Q: What does DD-PBE0 on HSE06 geometries give for $\mathrm{Ir_{Zn}}$ in zincite (ZnO) (charge +1, spin 1, about Cs symmetry, nucleus: Zn with 4 O at 1.95 to 1.96 Å, 3.4 Å from the atom with the most spin, mean of 2 alike)?
A: The quadrupole coupling constant of ⁶⁷Zn is 8.60 MHz and the spin-up minus spin-down electron count in the atom's Voronoi cell is 0.011 electrons.